Computed values

Crystal	Case	Method	Remark	Result
fluorinated (111) surface of cubic bixbyite In2O3, 3.4 F atoms/nm²	top In atom (originally bonded to 3 O and 3 F) carrying 1 THF, cell area 1.78 nm²	r2SCAN+rVV10	a state may be metastable	QTAIM charge of the In atom 2.03 e; Q_Bader(ligands, total) 0.09 e; displacement of the In atom away from the surface 0.25 Å; bond length from the In atom to its nearest bonded surface atom 2.14 Å; number of bonds anchoring the indium atom to the surface that remain 6
ferroelectric lithium metaniobate	indium dopant on a niobium site (In_Nb)	DFT-r2SCAN	this charge state isn't settled	net atomic charge of In from Bader analysis, defect charge state +4 2.00 e; net atomic charge of In from Bader analysis, defect charge state +3 1.98 e; net atomic charge of In from Bader analysis, defect charge state +1 2.02 e